formula; symmetry; system; method; remark; result
(001)-oriented triclinic Y2ZnMn4Te4O24 surface; No. 2; on: cation; r²SCAN+U; -; "E_ads (H2O, metal/metalloid ion site) -1.21 eV; E_ads (NH3, metal/metalloid ion site) -1.72 eV; adsorption energy difference (H2O minus NH3) at a metal or metalloid cation site 0.51 eV"
tetragonal ZrFe4Si2; No. 136; spin-restricted; DFT-r2SCAN; -; average volume per atom 12.2 Å3/atom
monoclinic Ba2ThZrO6; No. 14; -; DFT-r2SCAN; without LO-TO splitting; top zone-centre optical mode 743 cm-1
CuInZr2S6; P-1; -; r²SCANh; -; magnetic moment per atom 0.00 μB per atom
monoclinic Ta8Mo4AsSe23; No. 8; -; r²SCAN+rVV10; -; "G 31 GPa; elastic modulus 76 GPa"
rhombohedral HfNbC2; No. 166; -; DFT-r2SCAN; -; average volume per atom 11.8 Å3/atom
tetragonal BaBe2As2; No. 139; elements: metals; r²SCAN+rVV10; another defect is cheaper; minimum site-exchange energy of two unlike atoms 5.07 eV
hexagonal NaSrSb; No. 189; -; DFT-r2SCAN; -; "calculated direct band gap 1.44 eV; calculated band-gap energy (incl. SOC) 1.31 eV"